First-principles data

crystal & symmetry & system & method & remark & net magnetization [μ_B/atom] & experiment \\
\hline
PtNi3 & R-3m & - & DFT (LDA) & - & 0.6 & Ni0.75Pt0.25 (alloy): saturation moment per atom = 0.44 μB \\
KCrS2 (potassium chromium disulfide) & P-3m1 & (10-10) face, slab thickness = 12.4 Å & hybrid DFT (HSE06) & - & 0.8 & - \\
MgCe2Cu2 & P4/mbm & (100) surface, 3.9 Å film & r²SCAN+SOC & - & 0.5 & - \\
PtCo5Al6 & Cmmm & - & HISS & - & 0.4 & - \\
MnCoPtAl(110) & F-43m & slab thickness = 8.4 Å & DFT-PBEsol & - & 1.2 & - \\
CoPd2 & I4/mmm & (001) surface, 16.6 Å film & r²SCAN+rVV10 & - & 0.9 & - \\
CoSi (cobalt monosilicide) & Pnma & - & DFT (LDA) & - & 0.0 & - \\
SrMnRhGe2 & - & (100) film, thickness ≈ 8 Å, Fe substituted for the outermost Mn & HISS & - & 0.6 & - \\
ReCr2O6 & P4_2/mnm & - & DFT-PBEsol & - & 0.8 & - \\
Y3MnAl3Ge2 & P-62m & - & WC & - & 0.2 & - \\
Co5PdNi6(010) & Cmmm & slab thickness = 5.2 Å & DFT (r2SCAN) & - & 1.2 & - \\
NaCoNi2O6 & C2/m & (010) surface, 12.5 Å film & HSE12s & - & 0.1 & - \\
TiCo3Al2(010) & Cmmm & slab thickness = 6.1 Å & DFT (r2SCAN) & - & 0.3 & - \\
FeAu4(101) & I4/mmm & slab thickness = 8.4 Å & DFT-PBEsol & - & 0.6 & - \\
VOF & P41212 & (001) surface, 6.1 Å film & DFT (r2SCAN) & - & 0.7 & - \\
copper aluminate spinel & - & - & TASK & - & 0.1 & - \\
RuFeIr4 & Pmmm & - & hybrid DFT (HSE06) & - & 0.5 & - \\
FeB (iron monoboride) & I4_1/amd & - & DFT (r2SCAN) & - & 0.8 & FeB (Pnma): saturation moment per atom = 0.56 μB (extrapolated to 0 K) \\
CoPd2Ni(11-20) & R3m & slab thickness = 5.3 Å & DFT (r2SCAN) & - & 0.9 & - \\
TiCo2Al & - & (100) film, about 9 Å thick (on the ordered crystal's own axes), with Ga for the outermost Al & vdW-DF-C09 & doubtful: the cells may be in different spin or electronic states, so their differences needn't come from the stated change & 0.1 & - \\
CoPt8 & I4/mmm & - & PBEsol+SOC & - & 0.4 & - \\
Co2PtNi8 & C2/m & - & HSEsol & - & 1.0 & - \\
hexagonal Ni3In & - & - & DFT-PBEsol & - & 0.1 & - \\
Cr2Rh3Pt4(001) & C2/m & slab thickness = 22.9 Å & DFT-PBEsol & not the ground state & 0.3 & - \\